Compound & Space group & Method & Formation energy [eV per atom] \\
\hline
Na$_{2}$ClF & #129 & r²SCAN & -2.47 \\
Zr$_{3}$Se$_{4}$ & #176 & r2SCAN+rVV10 & -1.56 \\
MgInGaS4 & Imma & r²SCAN & -1.03 \\
Gd$_{2}$GeB$_{2}$O$_{8}$ & #60 & r²SCAN & -2.97 \\